Task: estimate the mBEEF result for Ir$_{2}$B$_{3}$ (P6$_{3}$/mmc).
Answer: V/N 9.9 A^3/atom

Task: estimate the rSCAN result for TiAuAgCs$_{2}$S$_{4}$ (C222).
Answer: V/N 27.9 A^3/atom